First-principles data

a-InGaZnO<sub>4</sub> model prepared by cooling at 270 K/ps, Zn atom (bonded to 5 O; 2.33 Å from the defect) at interstitial H (charge +1; as a hydroxyl; nearest metals Zn at 2.3 Å, In at 2.6 Å, Ga at 2.6 Å, Zn at 2.7 Å and In at 3.0 Å) by r2SCAN meta-GGA (remark: not checked against measurements; a learned potential made the glass; without the cell's charged background, about 0.2 eV higher per unit of positive charge; with the core hole its sign may differ) => initial-state Zn 1s binding-energy shift (relative to its element's mean in the defect-free film) -0.26 eV, initial-state Zn 1s binding-energy shift (relative to the same atom without the defect) 0.10 eV
amorphous SiO<sub>2</sub> slab with an areal density of 4.1 OH per nm², etch step (*O)2SiF2 + HF(g) + NH3(g) → (*O)SiF3 + *OH + NH3(g) (HF breaking the Si-O back bond, with NH3 as the proton's relay; once the site has reacted with 1 HF), at a site where one Si atom starts bonded to F at 1.57, F at 1.58, O at 1.59, O at 1.61 Å, 1.45 nm² cell by transition-state theory on HSE06-D3(BJ)//r²SCAN+rVV10 (remark: r2SCAN+rVV10 missed its lab check on barriers; a higher saddle may lie on the way; one patch of a glass that a learned potential made; one site of one small amorphous model; the products lie above the transition state; the surface is metastable, as it has a lower form) => log10 of the rate constant of crossing the barrier in s⁻¹ (from the adsorbed state, 25 °C) 1.5, log10 of the rate constant of crossing the barrier in s⁻¹ (from the adsorbed state, 250 °C) 6.1, log10 of the rate constant of crossing the barrier in s⁻¹ (from the adsorbed state, 600 °C) 8.6
C–H bond scission in C5H6* to give C5H5* and H* on Ru(0001) by rev-vdW-DF2 (remark: this method missed its lab check) => activation barrier from the adsorbed reactant 0.27 eV, energy of the transition state relative to the gas-phase reactant -2.10 eV